{"compound": "TlSe-type In₀.₅Ga₀.₅Te", "space_group": "I4/mcm, No. 140", "system": "-1% biaxial strain in the (110) plane", "method": "r²SCAN", "strain energy [meV per atom]": 1.148, "mean in-plane stress (negative in compression) [GPa]": -0.609}
{"compound": "monoclinic WO3", "space_group": "P21/c", "system": "-2% uniaxial strain along [100]", "method": "r2SCAN+rVV10", "strain energy [meV per atom]": -0.767, "tension-positive uniaxial stress [GPa]": -3.231}
{"compound": "orthorhombic Bi₂SiO₅", "space_group": "Cmc2₁, No. 36", "system": "-1% biaxial strain in the (100) plane", "method": "GGA-PBEsol", "strain energy [meV per atom]": 1.291, "mean in-plane stress (negative in compression) [GPa]": -1.512}
{"compound": "trigonal AgAlS₂ (silver aluminum sulfide)", "space_group": "P3m1, No. 156", "system": "+1.12% shear strain between [0001] and [11-20]", "method": "r²SCAN", "strain energy [meV per atom]": 0.154, "shear component of the stress tensor [GPa]": 0.251}
{"compound": "tetragonal ordered Al₀.₅In₀.₅O", "space_group": "I4mm, No. 107", "system": "-1% uniaxial strain along [110]", "method": "GGA-PBEsol", "strain energy [meV per atom]": 1.155, "tension-positive uniaxial stress [GPa]": -2.566}
{"compound": "tetragonal AgGaSe₂ (silver gallium selenide)", "space_group": "P-4m2, No. 115", "system": "+2.4% uniaxial strain along [110], other dimensions held", "method": "r²SCAN", "strain energy [meV per atom]": 2.878, "tension-positive uniaxial stress [GPa]": 1.623}
{"compound": "monoclinic ordered Ta₀.₅Nb₀.₅OBr₂I", "space_group": "Cm, No. 8", "system": "-0.8% uniaxial strain along [001]", "method": "SevenNet-0+D3(BJ) (machine-learned potential)", "strain energy [meV per atom]": 0.004, "tension-positive uniaxial stress [GPa]": -0.031}
{"compound": "Mo2CrS2Se4", "space_group": "P3m1", "system": "-3% biaxial strain in the (0001) plane", "method": "LDA+U", "remark": "not the ground state; doubtful", "strain energy [meV per atom]": 25.93, "mean in-plane stress (negative in compression) [GPa]": -7.781}
{"compound": "monoclinic AlNbO4", "space_group": "C2/m", "system": "-1% biaxial strain in the (001) plane", "method": "LDA", "strain energy [meV per atom]": 3.014, "mean in-plane stress (negative in compression) [GPa]": -4.250}
{"compound": "MgY4Se7", "space_group": "Cm", "system": "+3% uniaxial strain along [010], other dimensions held", "method": "GGA-PBEsol", "strain energy [meV per atom]": 8.478, "tension-positive uniaxial stress [GPa]": 3.616}
{"compound": "tetragonal ordered ZnGe₀.₅Si₀.₅N₂", "space_group": "I-42m, No. 121", "system": "-3% uniaxial strain along [001]", "method": "GGA-PBEsol", "strain energy [meV per atom]": 6.033, "tension-positive uniaxial stress [GPa]": -5.561}
{"compound": "Ca2Pd3Si", "space_group": "R-3m", "system": "+2% biaxial strain in the (11-20) plane, other dimensions held", "method": "PET-OMat-S (machine-learned potential)", "strain energy [meV per atom]": 9.488, "mean in-plane stress (negative in compression) [GPa]": 3.899}
{"compound": "orthorhombic Ca₄OS₃", "space_group": "Pmn2₁, No. 31", "system": "+3.6% shear strain between [100] and [010]", "method": "BEEF-vdW", "strain energy [meV per atom]": 0.448, "shear component of the stress tensor [GPa]": 0.151}
{"compound": "orthorhombic ordered KCuSe₀.₂₅S₀.₇₅", "space_group": "Imm2, No. 44", "system": "+2.4% biaxial strain in the (010) plane", "method": "GGA-PBEsol", "strain energy [meV per atom]": 11.24, "mean in-plane stress (negative in compression) [GPa]": 3.286}
{"compound": "HfSiO4", "space_group": "I41/amd", "system": "+1% biaxial strain in the (110) plane", "method": "GGA-PBEsol", "strain energy [meV per atom]": 2.227, "mean in-plane stress (negative in compression) [GPa]": 3.291}
{"compound": "Cd3ZnS3Te", "space_group": "P3m1", "system": "+3% biaxial strain in the (0001) plane, other dimensions held", "method": "PET-OMat-S (machine-learned potential)", "strain energy [meV per atom]": 14.23, "mean in-plane stress (negative in compression) [GPa]": 2.660}